Calculated properties

Ba2Au3Sn4As [P-4m2, no. 115] by TASK => electronic DOS in a window of about ±0.4 eV centered on the Fermi energy 0.345 states/eV per atom
Mg2La3Au3Sn [Amm2, no. 38], Mg-site Ag (AgMg), 1 in 8 by r2SCAN+SOC => electronic DOS in a window of about ±0.4 eV centered on the Fermi energy 0.599 states/eV per atom